First-principles data

Task: estimate the r2SCAN+rVV10 result for rearranged bare β-Ga2O3(010) after HBr adsorption to a coverage of 0.7 nm⁻² (1.37 nm² cell) (remark: from a provisional projection).
Answer: mean Br-Ga ICOHP for added Br bonded to 1 Ga -6.34 eV and mean BO(Br–Ga) by ICOBI, added Br bonded to 1 Ga 0.89